Simulation summary

the reaction Ru(PhEt)* → Ru* + PhEt* on Ru(10-11) (PhEt: ethylbenzene) was studied in harmonic transition-state theory on optB88-vdW//rev-vdW-DF2 (remark: the same calculation in rev-vdW-DF2 missed its lab check on barriers; DFT didn't follow the whole path), where its log10 of the forward rate coefficient in s⁻¹ at 200 °C equals 2.6, its log10 of the forward rate coefficient in s⁻¹ at 300 °C equals 4.4, its log10 of the forward rate coefficient in s⁻¹ at 400 °C equals 5.6 and its common logarithm of the rate constant of the back reaction in s⁻¹ per site, at 300 °C and unit coverages equals 2.1.

the reaction Rh(acac)3* + O* → Rh(CH3C(O)CHC(CH2)O)(acac)2* + OH* on Rh(211) precovered with 5.6 O per nm² (1.78 nm² cell, acac: acetylacetonate) was studied in harmonic transition-state theory on RPBE//rev-vdW-DF2 (remark: the layer rearranges into a higher form than its reference, and a lower one may exist; may be too fast, as any rise to the separated fragments isn't counted), where its log10 k_fwd (s⁻¹ per site, unit coverages) at 200 °C equals -5.0, its log10 k_fwd (s⁻¹ per site, unit coverages) at 300 °C equals -2.0 and its log10 k_fwd (s⁻¹ per site, unit coverages) at 400 °C equals 0.1.

MoBr₄* dissociation into MoBr₃* and Br* on the Si-terminated (112) surface of tetragonal MoSi₂ with 7.3 preadsorbed H atoms per nm² (1.24 nm² surface supercell) was studied in harmonic transition-state theory on RPBE//rev-vdW-DF2 (remark: the surface itself rearranges; the layer rearranges into a higher form than its reference, and a lower one may exist; may be too fast, as any rise to the separated fragments isn't counted), where its log10 of the forward rate coefficient in s⁻¹ at 200 °C equals 12.5, its log10 of the forward rate coefficient in s⁻¹ at 300 °C equals 12.5, its log10 of the forward rate coefficient in s⁻¹ at 400 °C equals 12.5 and its log₁₀ of the reaction probability per gas-surface collision at 300 °C, without blocking by the layer equals -7.0.

Within harmonic transition-state theory on r2SCAN+rVV10//rev-vdW-DF2, the step Mo(acac)3* → Mo(CH₃C(O)CC(CH₃)O)(acac)2* + H* on the (110) face of molybdenum precovered by 6.8 NH adsorbates per nm² (1.75 nm² cell, acac: acetylacetonate) (remark: the same calculation in rev-vdW-DF2 missed its lab check on clean surfaces' barriers; may be too fast, as any rise to the separated fragments isn't counted) is found to have a log10 of the forward rate coefficient in s⁻¹ at 200 °C of 9.4, a log10 of the forward rate coefficient in s⁻¹ at 300 °C of 10.2, a log10 of the forward rate coefficient in s⁻¹ at 400 °C of 10.7 and a log₁₀ of the reaction probability per gas-surface collision at 300 °C, without blocking by the layer of 0.0.

Within harmonic transition-state theory on rev-vdW-DF2, the reaction NH3* → NH2* + H* on Ir(211) precovered with 1.6 (MeCp) per nm² (1.82 nm² cell) (remark: this method missed its lab check on clean surfaces' barriers) is found to have a log10 of the forward rate coefficient in s⁻¹ at 200 °C of 5.1, a log10 of the forward rate coefficient in s⁻¹ at 300 °C of 6.5, a log10 of the forward rate coefficient in s⁻¹ at 400 °C of 7.5 and a common logarithm of the rate constant of the back reaction in s⁻¹ per site, at 300 °C and unit coverages of -0.1.

Al(iPr-amd)I2* -> AlI₂* + iPr-amd* on the Al-terminated (10-11) surface of Ni₂Al₃ (iPr-amd: N,N'-diisopropylacetamidinate) was studied in harmonic transition-state theory on RPBE//rev-vdW-DF2 (remark: the barrier may be far too high, as the path may not begin at the reactant's lowest pose; only an estimate, as no saddle converged; the reactant is unbound in this method, so this means little), where its log10 of the forward rate coefficient in s⁻¹ at 200 °C equals 6.1, its log10 of the forward rate coefficient in s⁻¹ at 300 °C equals 7.6 and its log10 of the forward rate coefficient in s⁻¹ at 400 °C equals 8.6.

the reaction Cu(P(CH3)3)(acac)* → Cu(P(CH3)3)* + acac* on Al/Cu-terminated θ-CuAl2(101) (acac: acetylacetonate) was studied in harmonic transition-state theory on optB88-vdW//rev-vdW-DF2 (remark: the same calculation in rev-vdW-DF2 missed its lab check on barriers; no saddle, as the path falls straight to the products), where its log10 of the forward rate coefficient in s⁻¹ at 200 °C equals 11.3, its log10 of the forward rate coefficient in s⁻¹ at 300 °C equals 11.4, its log10 of the forward rate coefficient in s⁻¹ at 400 °C equals 11.5, its common logarithm of the rate constant of the back reaction in s⁻¹ per site, at 300 °C and unit coverages equals 2.3 and its reactive sticking coefficient at 300 °C (log10) equals 0.0.

AlH₃I* → AlH₂I* + H* on Al/Cu-terminated η2-CuAl(001) (axes b < c < a) was studied in harmonic transition-state theory on RPBE//rev-vdW-DF2, where its log10 of the forward rate coefficient in s⁻¹ at 200 °C equals 5.2, its log10 of the forward rate coefficient in s⁻¹ at 300 °C equals 6.6, its log10 of the forward rate coefficient in s⁻¹ at 400 °C equals 7.6 and its common logarithm of the rate constant of the back reaction in s⁻¹ per site, at 300 °C and unit coverages equals 7.7.